1. K, (0001) surface slab, ≈8-Å-thick layer: PBEsol DOS within ~0.2 eV of EF 0.764 states/eV per atom
2. monoclinic ZnZrO₃ (zinc zirconium oxide) (C2/m): rigid-ion Morse (force field) Hill-averaged shear modulus GH 77.54 GPa, Young's modulus E in the Hill approximation 201.1 GPa
3. orthorhombic TiW intermetallic (Cmmm), (100) surface, 6.3 Å thick film: EAM (force field) γ_surf 2.26 J/m2
4. tetragonal LiFeP (lithium iron phosphide) (P4/nmm), As at the P position, 1 out of 8: SevenNet-l3i5 (machine-learned potential) substitution energy 0.72 eV
5. trigonal AlGa₂As₃ (aluminum gallium arsenide) (P3m1), (11-20) surface, 4.0 Å thick film: r2SCAN E_vac − E_VBM 5.62 eV
6. L10 PdAu: PBEsol V/N 15.8 A^3/atom
7. BaBrI, neutral Br vacancy in a sheet, 36-atom cell: PBEsol distance between the outermost atomic planes 3.368 Å, average outward relaxation of the first-neighbor shell around the defect -0.017 Å, maximum host-atom displacement Δr_max 0.089 Å
8. orthorhombic InS (indium sulfide) (Pnnm), (010) surface, 21.4 Å thick film: PBEsol+D3 (remark: doubtful: it includes the strain energy of another functional's geometry) γ_surf 1.01 J/m2
9. rhombohedral Ca1 Hf1 N1 P1(11-20) (R3m), 7.0 Å thick film: rev-vdW-DF2 (remark: doubtful: it includes the strain energy of another functional's geometry) γ_surf 1.23 J/m2
10. monoclinic Cs2 F5 Ga1 H1 Li1 (Cm): PET-MAD-S 1.6 (machine-learned potential) Hill-averaged shear modulus GH 11.96 GPa, Young's modulus E in the Hill approximation 31.13 GPa, largest normal-mode wavenumber at the simulation cell's Brillouin-zone center 1685 1/cm, mixing energy relative to Cs₂LiGaF₆ and Cs₂LiGaH₆ in the P-3m1 structure -13.67 meV atom⁻¹, ν (Hill average) 0.301, polycrystalline longitudinal sound velocity 3.125 km/s
11. trigonal Ga₃AlN₄ (gallium aluminum nitride) (P3m1), (11-20) surface, 4.8 Å thick film: PBE E_vac − E_VBM 5.51 eV
12. stishovite (SiO₂), (001) surface, 9.4 Å thick film: LAK E_vac − E_CBM 3.76 eV; vs experimental value: SiO2 (amorphous): electron affinity = 0.9 eV (298 K)